Computed values

Crystal, Symmetry, Case, Functional, Remark, Result
amorphous Ga-Zn oxide (Ga:Zn = 2:1), -, "O atom (bonded to 2 Ga and 1 Zn; 3.24 Å from the defect) at an O vacancy (charge +2; the missing O was bonded to 2 Ga and 1 Zn; nearest metals Ga at 1.9 Å, Ga at 2.2 Å, Zn at 2.5 Å, Ga at 3.4 Å and Ga at 3.5 Å)", HSE06 on r2SCAN geometries, such values missed their lab check; a learned potential made the glass, quadrupole coupling C_Q of ¹⁷O 5.19 MHz
"thermal ALD of Ni2Al3 on Al-terminated Ni2Al3(10-11) from Ni(dmap)2, then Al(CH3)3, then H2", -, "doses: 10 Pa for 2 s then 100 Pa for 10 s then 100 Pa for 10 s, with 5 s purges, dmap: 1-dimethylamino-2-propoxide", a mean-field microkinetic model on optB88-vdW//rev-vdW-DF2 (worse than guessing on published processes), "this model missed its lab check; growth from the precursor alone may be false; the precursor already loosens a ligand as it lands; the model has no sink for the precursor's carbon, so any that stays limits growth; saturation is unsure, as dense layers rebuild the surface; no growth of Ni2Al3, with solid C favoured; that may be false, as this functional puts deposition too far uphill", net Al growth per cycle (100 °C) 0.022 atoms/nm²; net Ni growth per cycle (100 °C) 0.039 atoms/nm²; net Al growth per cycle (200 °C) 0.034 atoms/nm²; net Ni growth per cycle (200 °C) 0.056 atoms/nm²
interstitial H in amorphous In-Al-Zn oxide (In:Al:Zn = 3:1:2), -, 154-atom sample no. 2, HSE06 (relaxed in HSE06) + transition-state theory with r2SCAN prefactors, "a learned potential made the glass; the activation energy is too high, to judge by measurements on In-Ga-Zn oxides", "activation energy of the defect's diffusivity (charge +1, 100 to 400 °C) 1.35 eV; log10 of the diffusivity's Arrhenius prefactor in cm²/s (charge +1, 100 to 400 °C) -0.9"
c-BN, -, "pair made of Mg at the B position and a B vacancy (Mg_B–V_B), charge -1, spin 1/2, about C1 symmetry, nucleus: B with 4 N at 1.51 to 1.58 Å, 1.51 Å from the atom with the most spin", PBEsol on HSE06 geometries, the ground state is unsure, isotropic ¹¹B hyperfine coupling a -11.2 MHz; axial ¹¹B hyperfine coupling b (A∥ = a + 2b) 1.90 MHz; quadrupole coupling eQVzz/h of ¹¹B -0.62 MHz; net spin on the atom (in its Voronoi cell) -0.001 electrons
alpha-Al₂O₃, #167, "N at an interstitial site (Nᵢ), total magnetic moment 0 μB for q = +3 and 1 μB for q = +2", DD-r2SCAN, the same atoms are lower as another defect; such values missed their lab check, "relaxation energy (charge +3, from the geometry of charge +2) 2.65 eV; Huang Rhys factor (charge +3, from the geometry of charge +2) 33; effective phonon energy (charge +3, along the +3/+2 configuration coordinate) 78 meV; relaxation energy (charge +2, from the geometry of charge +3) 6.30 eV; Huang Rhys factor (charge +2, from the geometry of charge +3) 130; effective phonon energy (charge +2, along the +3/+2 configuration coordinate) 48 meV"
ordered Hf₀.₅Zr₀.₅O₂, #7, "pair made of W at the Hf position and the O self-interstitial (W_Hf–Oᵢ), polar orthorhombic phase, Hf and Zr in alternate (001) planes, charge +2, at a 3-fold site of O, C1 symmetry, local vibrational mode: the only one, mainly a stretch of O-O", r²SCAN, "its lab check passed, but had no case like this", harmonic wavenumber 960 cm-1; harmonic wavenumber (¹⁸O in place of ¹⁶O at the defect's O) 939 cm-1; harmonic wavenumber (¹⁸O in place of ¹⁶O at an O 1.44 Å from the defect's O) 930 cm-1
amorphous In-Ga-Zn oxide (In:Ga:Zn = 2:1:2), -, "O atom (bonded to 2 In, 1 Ga and 1 Zn; 3.84 Å from the defect) at an O vacancy holding one H (charge +1; as H on metal; the missing O was bonded to 2 In and 1 Zn; nearest metals In at 2.1 Å, Zn at 2.5 Å, Zn at 2.6 Å, In at 2.7 Å and Zn at 3.2 Å)", r²SCAN, "not checked against measurements; a learned potential made the glass; without the cell's charged background, about 0.2 eV higher per unit of positive charge; with the core hole its sign may differ", initial-state O 1s binding-energy shift (relative to its element's mean in the defect-free film) 0.31 eV; initial-state O 1s binding-energy shift (relative to the same atom without the defect) -0.17 eV
"As dangling bond backed by one each of As, Ga and In, with an S atom added, near the interface of Al₂O₃ on As-terminated In₀.₅Ga₀.₅As(001)", -, "0.9 Å below the upper Al₂O₃/As-terminated In₀.₅Ga₀.₅As(001) interface (interface 1), in the In₀.₅Ga₀.₅As", HSE, "one site in one model; the site was built around H, so may be tight; a lower structure may be missing; the passivant also bonds to other atoms; not checked against measurements", binding energy (positive if bound) relative to a free S atom (charge -1 before and after) 3.81 eV; binding energy (positive if bound) relative to a free S atom (Fermi level at mid-gap of In0.5Ga0.5As) 3.81 eV; binding energy (positive if bound) relative to a free S atom (Fermi level at the CBM of In0.5Ga0.5As) 3.81 eV
the aqueous cleavage of the Ti-O bond of TiF3-OTi(OH)3 (a cluster model of TiO2) by HCl, -, "3 further explicit waters, etchant at 1 mol/L, its parts already together, a path on which the metal first binds the new group", LC-ωPBE-D3(BJ)/SMD//B3LYP-D4, "this method missed its lab check; a structure keeps a stray imaginary mode; includes the metal's uptake of water; the metal may hold too few waters; forms with a further bridge, which can be much lower, were left out", "Gibbs energy of the second intermediate relative to the separated reactants (with the bond whole and a new group other than water on the metal, 25 °C) -23.5 kJ/mol"
monoclinic ZrO2, P21/c, "Cl on O's site next to Si on Zr's site, charge +1, at a 3-fold site of O, C1 symmetry, atom: the defect's Si, with 5 O and 1 Cl as neighbours", PBEsol at r2SCAN's lattice, -, "single-atom (Einstein) wavenumber (stiffest axis, with all other atoms held) 510 cm-1"
amorphous In-Ga oxide (In:Ga = 1:5), -, "O atom (of a hydroxyl; neighbours Ga at 1.88 Å (which has 5 O), Ga at 1.88 Å (4 O); H at 0.971 Å; 0.97 Å from the defect) at interstitial H (charge +1; as a hydroxyl; nearest metals Ga at 2.4 Å, Ga at 2.5 Å, Ga at 2.7 Å, Ga at 2.7 Å and In at 3.5 Å), 1 eV broadening, energy scale calibrated to ZnO's measured peak", r2SCAN with a full core hole, not checked against measurements; a learned potential made the glass; includes a lasting rearrangement of the glass, peak cross-section of the O K-edge absorption (the only peak) 1.68 Mb
alpha-quartz SiO2, P3221, "Ga on Si's site next to S on O's site, charge +2, spin 1/2, about C1 symmetry, nucleus: Ga with 4 O at 1.74 to 2.01 Å, part of the defect, 3.6 Å from the atom with the most spin", DD-PBE0 on HSE06 geometries, -, quadrupole coupling eQVzz/h of ⁶⁹Ga 66.1 MHz; net spin on the atom (in its Voronoi cell) -0.001 electrons